DFT results

ordered Ga$_{0.25}$Al$_{0.75}$P in P$\bar{4}$3m, Mn interstitial defect, alloy with an ordered atomic arrangement
functional: DFT (r2SCAN)
manganese Bader net charge at a total defect charge of +2: 0.94 e
manganese Bader net charge at a total defect charge of +1: 0.73 e
manganese Bader net charge at a total defect charge of 0: 0.56 e

cubic perovskite STO, Mn interstitial defect
functional: DFT (r2SCAN)
remark: this charge state isn't settled
manganese Bader net charge at a total defect charge of +7: 1.90 e
manganese Bader net charge at a total defect charge of +5: 1.85 e

hafnium silicate in I4$_1$/amd, Mn interstitial defect
functional: DFT (r2SCAN)
manganese Bader net charge at a total defect charge of -2: 0.01 e
manganese Bader net charge at a total defect charge of -3: -0.21 e

ordered Hf$_{0.5}$Zr$_{0.5}$O$_2$ in P$\bar{1}$, Mn interstitial defect, alloy with an ordered atomic arrangement
functional: DFT (r2SCAN)
manganese Bader net charge at a total defect charge of +4: 1.87 e
manganese Bader net charge at a total defect charge of +3: 1.66 e
manganese Bader net charge at a total defect charge of +2: 1.32 e
manganese Bader net charge at a total defect charge of 0: 0.74 e
manganese Bader net charge at a total defect charge of -1: 0.54 e
manganese Bader net charge at a total defect charge of -2: 0.28 e